Simulation summary

Calculations on AlB$_{2}$As$_{3}$ [I$\bar{4}$m2, #119] with PBEsol yield a calculated band gap of 0.5 eV.